monoclinic Cd2MgSe3 in P21 by r2SCAN -> CBM effective mass 0.15 m_0
tetragonal YCaPS in P4/mmm, -1.6% isotropic strain within the (100) plane by PBEsol -> cell volume per atom 21.7 Å³/atom
hexagonal Cu4Zr3Si2 in P-62m by PBE -> computed VBM–CBM gap 0.00 eV
orthorhombic magnesium germanium nitride in Pna21 by PBE+D3(BJ) -> formation energy per atom -0.65 eV/atom
hexagonal WNi2Ba3O9 in P63/mmc by PBE+U -> net magnetization 0.13 Bohr magnetons per atom
monoclinic PdZrSe4 in P2/m by r²SCAN+rVV10 -> mean density of states in a window of roughly ±0.2 eV centred on EF 0.221 states/eV per atom
monoclinic zinc germanium nitride in P21/c by HSEsol -> computed Eg (direct) 2.696 eV [observed: ZnGeN2 (Pna21): band gap 3.4 eV (vapor-liquid-solid grown, photoluminescence)]
GeSiCSn in R3m by PET-OMat-S (machine-learned potential) (remark: doubtful: it includes the strain energy of another functional's geometry) -> formation energy per atom 0.46 eV/atom